r2SCAN+rVV10 run on pyrrole adsorbed on bare Mo(110), molecular adsorption, coverage 0.89 nm⁻² finished: shortest bond from adsorbate C to surface Mo = 2.20 Å, shortest bond from adsorbate N to surface Mo = 2.21 Å, largest change in C-C bond length on adsorption = 0.110 Å, maximum adsorption-induced C–N bond length change = 0.100 Å, maximum adsorption-induced N–H bond length change = 0.012 Å